Ca2MnO3 (P-3m1, #164) was studied in DFT-r2SCAN, where its formation energy per atom equals -2.7 eV per atom.

Sc3HfN (P3m1, #156) was studied in DFT-r2SCAN, where its G-modulus equals 53 GPa and its Young's modulus (Y) equals 132 GPa.

CeZr5C4N2 (P2_1/m, #11) was studied in DFT-PBEsol, where its V/N equals 13 Å^3/atom.

Within r2SCAN+rVV10, ZnInAlSnN4 (P21) is found to have a mass density of 6.11 g/cm³, a decomposition energy (negative if stable) of 11 meV per atom and a cohesive energy of the solid of 4.36 eV per atom.

Within DFT-r2SCAN, Zn5Ga10Ge5As6P14 (P1, #1) is found to have a magnetic moment per atom of 0.0 μB/atom.

Pt6SnTe (I4mm, #107) was studied in DFT-r2SCAN (remark: with spin-orbit coupling), where its decomposition energy (negative if stable) equals 91 meV per atom.

Within DFT-HSE06, LaNb3O9 (P6_3/m, #176) is found to have a theoretical Eg^dir of 5.06 eV.

disodium molybdate (P-1, #2) was studied in DFT-r2SCAN, where its bulk elastic modulus equals 25 GPa.